{"compound": "V_O near the interfaces of SiO2 on polar-terminated Al0.25Ga0.75N", "system": "1.1 Å into the amorphous SiO2 from interface 2, the N face, (000-1), of Al0.25Ga0.75N against SiO2, total charge 0, reaction: Si-Si + H2 → Si-H + H-Si", "method": "r2SCAN+rVV10", "remark": "one path at one site in one model; not checked against measurements", "forward barrier [eV]": 2.42, "reverse barrier [eV]": 1.75, "reaction energy (final less initial state) [eV]": 0.66}
{"compound": "•C≡Si3 defect near the interface of SiO2 on polar-face 4H-SiC in model 2", "system": "0.8 Å into the 4H-SiC from interface 2, the C face, (000-1), of 4H-SiC against SiO2, total charge 0, reaction: C• + H2 → C-H + H", "method": "r2SCAN+rVV10", "remark": "one path at one site in one model; the same calculation in HSE06 missed its lab check", "forward barrier [eV]": 0.03, "reverse barrier [eV]": 0.22, "reaction energy (final less initial state) [eV]": -0.19}
{"compound": "O vacancy near where Al2O3 meets the (0001) face of 4H-SiC", "system": "0.5 Å into the amorphous Al2O3 from interface 2, the C face, (000-1), of 4H-SiC against Al2O3, total charge +1, reaction: H in the O vacancy → the vacancy + H on a nearby anion", "method": "HSE06", "remark": "one path at one site in one model; the reactants have a lower arrangement; not checked against measurements", "forward barrier [eV]": 2.35}
{"compound": "germanium dangling bond with two Si back-bonds and one Ge back-bond near the SiO2/Si0.5Ge0.5(001) interface, Si0.5Ge0.5 relaxed", "system": "0.5 Å into the Si0.5Ge0.5 from interface 2, total charge 0, reaction: Ge-H → bare Ge + H in a nearby bond", "method": "r²SCAN", "remark": "one path at one site in one model; more than one step, with one saddle converged; the same calculation in HSE06 missed its lab check", "forward barrier [eV]": 2.19}
{"compound": "ordinary near-interface As–As bond in Al2O3/GaAs(001) (As-terminated substrate)", "system": "1.0 Å into the GaAs from interface 1, the upper As-terminated (001) face of GaAs against Al2O3, total charge 0, reaction: As-As + NH3 → As-NH2 + H-As", "method": "RPBE", "remark": "one path at one site in one model; not checked against measurements", "forward barrier [eV]": 1.73}
{"compound": "an O vacancy near the interface of amorphous SiO2 on rutile SnO2(101)", "system": "1.9 Å into the rutile SnO2 from interface 1, total charge 0, reaction: the O vacancy + H2 → 2 H on its cations", "method": "RPBE", "remark": "one path at one site in one model; the H2 is bound to the site; not checked against measurements", "forward barrier [eV]": 0.23, "reverse barrier [eV]": 1.24, "reaction energy (final less initial state) [eV]": -1.01}
{"compound": "V_O near the Al2O3/Al0.25Ga0.75N(0001) interface", "system": "4.8 Å into the amorphous Al2O3 from interface 1, the Ga face, (0001), of Al0.25Ga0.75N against Al2O3, total charge 0, reaction: the O vacancy + H2 → 2 H on its cations", "method": "RPBE", "remark": "one path at one site in one model; not checked against measurements", "forward barrier [eV]": 0.79}
{"compound": "O vacancy near the interface of HfO2/SiO2 on Si(110)", "system": "0.5 Å into the amorphous SiO2 from interface 1, the upper (110) face of Si against SiO2, total charge 0, reaction: Si-Si + H2O → Si-OH + H-Si", "method": "r2SCAN+rVV10", "remark": "one path at one site in one model; more than one step, with one saddle converged; not checked against measurements", "forward barrier [eV]": 3.01, "reverse barrier [eV]": 3.66}
{"compound": "a Ge dangling bond (backed by three Ge) near the interface of Al2O3 on Ge(001)", "system": "0.7 Å into the Ge from interface 1, the upper (001) face of Ge against Al2O3, total charge 0, reaction: Ge• + NH3 → Ge-NH2 + H", "method": "LC-ωPBE", "remark": "one path at one site in one model; the bonds that change differ from those named; the released atom ends up bonded, not free; a carrier stays in the bands, so the reacting atoms have another charge; not checked against measurements", "forward barrier [eV]": 1.17, "reverse barrier [eV]": 1.60, "reaction energy (final less initial state) [eV]": -0.43}
{"compound": "normal Si-O bond near the interface of (001) monoclinic HfO2 on amorphous SiO2", "system": "0.6 Å into the amorphous SiO2 from interface 1, total charge 0, reaction: Si-O + NH3 → Si-NH2 + H-O", "method": "HSE06", "remark": "one path at one site in one model; the bonds that change differ from those named; not checked against measurements", "forward barrier [eV]": 1.69, "reverse barrier [eV]": 1.32, "reaction energy (final less initial state) [eV]": 0.37}
{"compound": "intact Si-N bond near the Si3N4/Si interface on the (001) face", "system": "1.7 Å into the amorphous Si3N4 from interface 2, total charge 0, reaction: among the atoms of Si-N + H2, a step that breaks H-H and forms Si-H and N-H", "method": "RPBE", "remark": "one path at one site in one model; a more direct path may be much lower; not checked against measurements", "forward barrier [eV]": 2.27, "reverse barrier [eV]": 1.18}
{"compound": "O vacancy near the amorphous SiO2/β-Ga2O3(-201) interface", "system": "1.7 Å into the β-Ga2O3 from interface 1, total charge 0, reaction: the O vacancy + H2 → 2 H on its cations", "method": "RPBE", "remark": "one path at one site in one model; the start was held apart, and is no minimum; not checked against measurements", "forward barrier [eV]": 1.00, "reaction energy (final less initial state) [eV]": -0.64}
{"compound": "a regular Si-O bond near the interface of SiO2 on GaN(1-100)", "system": "1.3 Å into the amorphous SiO2 from interface 1, total charge 0, reaction: Si-O + HF → Si-F + H-O", "method": "HISS", "remark": "one path at one site in one model; an end point may not be fully relaxed; not checked against measurements", "forward barrier [eV]": 1.81, "reverse barrier [eV]": 0.79, "reaction energy (final less initial state) [eV]": 1.02}
{"compound": "oxygen vacancy near the interface of silicon (110) with SiO2", "system": "2.6 Å into the amorphous SiO2 from interface 1, total charge 0, reaction: Si-Si + a free H atom → Si• + H-Si, or a bridge of H", "method": "HSE06", "remark": "one path at one site in one model; not checked against measurements", "forward barrier [eV]": 1.42, "reverse barrier [eV]": 2.56, "reaction energy (final less initial state) [eV]": -1.14}
{"compound": "regular germanium-germanium bond near the interface of GeO2 with (001) germanium (structural model 2)", "system": "0.0 Å into the Ge from interface 1, total charge 0, reaction: Ge-Ge + HF → Ge-F + H-Ge", "method": "HSE06", "remark": "one path at one site in one model; may include a change elsewhere in the stack; not checked against measurements", "forward barrier [eV]": 1.94}
{"compound": "near-interface O dangling bond bonded to three Hf for a-HfO2 on 1L-WS2", "system": "1.8 Å into the amorphous HfO2 from interface 1, total charge 0, reaction: O-H → bare O + H on a nearby anion", "method": "HISS", "remark": "one path at one site in one model; not checked against measurements", "forward barrier [eV]": 0.72, "reverse barrier [eV]": 1.21, "reaction energy (final less initial state) [eV]": -0.49}
{"compound": "an In dangling bond (backed by two P and one O) near the interface of Al2O3 on In-terminated InP(001)", "system": "0.5 Å into the InP from interface 1, the upper cation-terminated (001) face of InP against Al2O3, total charge 0, reaction: In-H → bare In + H on a nearby anion", "method": "r²SCAN", "remark": "one path at one site in one model; not checked against measurements", "forward barrier [eV]": 0.95, "reverse barrier [eV]": 0.38, "reaction energy (final less initial state) [eV]": 0.57}
{"compound": "threefold-coordinated Ge atom with one dangling bond and three Ge neighbours, near the interface between HfO2 and Ge(001)", "system": "0.6 Å into the Ge from interface 1, the upper (001) face of Ge against HfO2, total charge 0, reaction: Ge• + H2O → Ge-OH + H", "method": "r²SCAN", "remark": "one path at one site in one model; the released atom ends up bonded, not free; not checked against measurements", "forward barrier [eV]": 0.79, "reverse barrier [eV]": 0.11, "reaction energy (final less initial state) [eV]": 0.68}
{"compound": "near-interface O dangling bond bonded to three Hf for a-HfO2 on 1L-MoS2", "system": "1.4 Å into the amorphous HfO2 from interface 2, total charge 0, reaction: O-H + H′2 → O-H′ + HH′", "method": "HISS", "remark": "one path at one site in one model; more than one step, with one saddle converged; not checked against measurements", "forward barrier [eV]": 1.11, "reverse barrier [eV]": 1.11}
{"compound": "germanium dangling bond with two Si back-bonds and one Ge back-bond near the SiO2/Si0.25Ge0.75(001) interface, Si0.25Ge0.75 relaxed", "system": "0.9 Å into the Si0.25Ge0.75 from interface 1, total charge 0, reaction: Ge-H → bare Ge + H on a nearby anion", "method": "r²SCAN", "remark": "one path at one site in one model; the same calculation in HSE06 missed its lab check", "forward barrier [eV]": 2.08, "reverse barrier [eV]": 0.15, "reaction energy (final less initial state) [eV]": 1.94}
{"compound": "As_2O≡Ga• defect near the interface of Al2O3 on cation-ended In0.5Ga0.5As(001)", "system": "0.5 Å into the In0.5Ga0.5As from interface 1, the upper cation-terminated (001) face of In0.5Ga0.5As against Al2O3, total charge 0, reaction: Ga• + HF → Ga-F + H", "method": "LC-ωPBE", "remark": "one path at one site in one model; the released atom ends up bonded, not free; an end point may not be fully relaxed; more than one step, with one saddle converged; the path dips below its start; the reactants have a lower arrangement; not checked against measurements", "forward barrier [eV]": 0.56}
{"compound": "intact O site in the near-interface region of amorphous Al2O3 on SnO(001)", "system": "3.8 Å into the amorphous Al2O3 from interface 1, total charge +1, reaction: O-H → H on another O, sought towards the channel's middle", "method": "HSE06+D3(BJ)", "remark": "one path at one site in one model; not checked against measurements", "forward barrier [eV]": 0.24, "reverse barrier [eV]": 2.08, "reaction energy (final less initial state) [eV]": -1.83}
{"compound": "an O vacancy near the interface of HfO2 on Si(001)", "system": "6.5 Å into the amorphous HfO2 from interface 1, the upper (001) face of Si against HfO2, total charge +1, reaction: H in the O vacancy → the vacancy + H on a nearby anion", "method": "r²SCAN", "remark": "one path at one site in one model; not checked against measurements", "forward barrier [eV]": 2.45, "reverse barrier [eV]": 0.06, "reaction energy (final less initial state) [eV]": 2.39}
{"compound": "silicon dangling bond with two N neighbors and one O neighbor, near the interface between Si(001) and Si4O5N2", "system": "1.9 Å into the amorphous Si4O5N2 from interface 1, total charge 0, reaction: Si• + H2S → Si-SH + H", "method": "r2SCAN+rVV10", "remark": "one path at one site in one model; not checked against measurements", "forward barrier [eV]": 0.59, "reverse barrier [eV]": 0.04, "reaction energy (final less initial state) [eV]": 0.55}
{"compound": "SiO2 on Si0.75Ge0.25(110) pseudomorphic to Si", "system": "Si dangling bond (backed by three Si, a centre of the Pb family) near the interface, 0.7 Å into the Si0.75Ge0.25 from interface 2, total charge 0, reaction: Si-H + H2O → Si-OH + H2", "method": "HSE06", "remark": "one path at one site in one model; the bonds that change differ from those named; the reactants have a lower arrangement; not checked against measurements", "forward barrier [eV]": 1.23}
{"compound": "near-interfacial V_O in an amorphous ZrO2/Al2O3 bilayer, both layers amorphous", "system": "5.4 Å into the amorphous ZrO2 from interface 1, total charge 0, reaction: the O vacancy + H2 → 2 H on its cations", "method": "r2SCAN+rVV10", "remark": "one path at one site in one model; the start was held apart, and is no minimum; the H2 is bound to the site; a doubtful saddle; no saddle lies above both ends; the climb out of an intermediate well exceeds this barrier; more than one step, with one saddle converged; not checked against measurements", "forward barrier [eV]": 0.00}
{"compound": "N dangling bond (backed by three Ga) near the interface of HfO2 on GaN(0001)", "system": "1.2 Å into the GaN from interface 2, the N face, (000-1), of GaN against HfO2, total charge +1, reaction: among the atoms of N-H + H on an anion, a step that breaks N-H and O-H and forms N-H and O-H", "method": "HSE06", "remark": "one path at one site in one model; a more direct path may be much lower; not checked against measurements", "forward barrier [eV]": 1.39, "reverse barrier [eV]": 1.39}
{"compound": "O monovacancy near the interface of ZnO(11-20) capped with amorphous Al2O3", "system": "3.8 Å into the ZnO from interface 1, total charge 0, reaction: the O vacancy + H2 → 2 H on its cations", "method": "HISS", "remark": "one path at one site in one model; not checked against measurements", "forward barrier [eV]": 0.38, "reverse barrier [eV]": 1.91, "reaction energy (final less initial state) [eV]": -1.53}
{"compound": "a regular Si-N bond near the interface of Si2N2O on Si(001)", "system": "2.2 Å into the amorphous Si2N2O from interface 1, total charge 0, reaction: Si-N + H2 → Si-H + H-N", "method": "r2SCAN+rVV10", "remark": "one path at one site in one model; the top is that of the reactants' approach, before the bond breaks; not checked against measurements", "forward barrier [eV]": 0.84, "reverse barrier [eV]": 1.67}
{"compound": "a regular Si-N bond near the interface of Si3N4 on the polar faces of Al0.25Ga0.75N", "system": "1.1 Å into the amorphous Si3N4 from interface 2, the N face, (000-1), of Al0.25Ga0.75N against Si3N4, total charge 0, reaction: Si-N + H2 → Si-H + H-N", "method": "HSE06", "remark": "one path at one site in one model; the bonds that change differ from those named; not checked against measurements", "forward barrier [eV]": 2.32, "reverse barrier [eV]": 2.31, "reaction energy (final less initial state) [eV]": 0.02}